Computed values

[DFT (r2SCAN)] CaAgPO₄ (Cmcm): B/G = 2.44, longitudinal speed of sound = 5.97 km/s, transverse speed of sound = 3.07 km/s, average elastic wave velocity vm = 3.44 km/s, characteristic Debye temperature Θ = 438 K, κ_min = 1.2 W/(m K)
[DFT (r2SCAN)] Mg₆PtGa (I4/mmm): Vzz(Ga) = -2.20 ×10²¹ V/m², electric field gradient asymmetry η at the gallium nucleus = 0.00, absolute value of eQV_zz/h at the gallium nucleus = 9.08 MHz, Ga NQR frequency ν_NQR (highest line) = 4.54 MHz
[DFT (r2SCAN)] Ca₂SnN₂ (Cmce): theoretical band gap = 0.00 eV
[r2SCAN+rVV10] CaInAs (P4/nmm): average Bader volume of Ca = 14.5 Å3, average Bader volume of In = 29.4 Å3, average Bader volume of As = 36.5 Å3
[DFT (r2SCAN)] Ti3VS4 (P2/m): site-projected magnetic moment of V = 1.97 Bohr magnetons
[DFT (r2SCAN)] TiTa₂Nb₂B₆ (Cmmm): average interband ε₂ between 800 and 2500 nm = 39
[DFT (r2SCAN)] Rh6In2N (Fm-3m): ε″ (interband, 3 eV) = 17, ε″ (interband, 5 eV) = 8.3
[DFT (r2SCAN)] CaCrFeP2 (I-4m2): net spin moment = 0.00 Bohr magnetons per atom
[DFT (r2SCAN)] Sr₂Ga₇Si (P4̄m2): ε″ (interband, 0.5 eV) = 41, ε″ (interband, 0.75 eV) = 26, ε″ (interband, 1 eV) = 20, ε″ (interband, 1.25 eV) = 25, ε″ (interband, 1.5 eV) = 24, ε″ (interband, 2 eV) = 26
[r2SCAN+rVV10] SrCe₂Se₄ (I4̄2d): average Bader volume of Sr = 18.2 Å3, average Bader volume of Ce = 20.8 Å3, average Bader volume of Se = 31.4 Å3
[DFT (r2SCAN)] Zr6PdPt (I4/mmm): resistivity–mean free path product along the worst axis = 21.2 ×10⁻¹⁶ Ω m²
[r2SCAN+U+rVV10] Co₂MnO₆ (P1̄): elastic modulus c24 = -52.1 GPa, elastic modulus c25 = -2.5 GPa, elastic modulus c26 = 2.9 GPa, elastic modulus c34 = -90.7 GPa, elastic modulus c35 = -5.1 GPa, elastic modulus c36 = 3.7 GPa